Calculated properties

Compound; Symmetry; System; Theory; Remark; Result
FeNbO4; Cmmm; (010) surface, slab thickness = 13.4 Å; GGA-PBEsol; not the ground state; max. atomic spin moment ms 3.927 μ_B
Sn2SSe3; Pc; freestanding sheet, number of layers: 1; r2SCAN+D3(BJ); -; energy of cleavage 0.29 J/m^2
Co10Ag3Pd; Pm; -; GGA-PBE; -; calculated bandgap energy 0.00 eV
MoP; P3m1; arsenic-for-phosphorus substitution (As(P)), (0001)-oriented, in-plane biaxial strain of -0.8%, 1 of 18 sites doped; GGA-PBE; -; average DOS within approximately ±0.4 eV of the Fermi level 0.395 states/eV per atom
Zr2SSe2Te; Pm; -; PBE+D3(BJ); -; average volume per atom 25.0 Å³/atom
FeNiCr2O8; -; freestanding sheet; GGA-PBEsol; -; workfunction 7.10 eV
rhombohedral CrCl3; R-3; sheet, 1 layer; rVV10; -; electron affinity χ 4.97 eV
Fe2CoNiB2; Fmm2; (110) surface, slab thickness = 3.5 Å; DFT-LDA; doubtful; net magnetic moment μ 0.84 μB/atom